Simulation summary

the Zr2TaSi2(100) surface [P4/mbm, no. 127] (13.7 Å slab) was studied in vdW-DF-C09, where its density of states within about 0.2 eV of the Fermi level equals 0.795 states/eV per atom.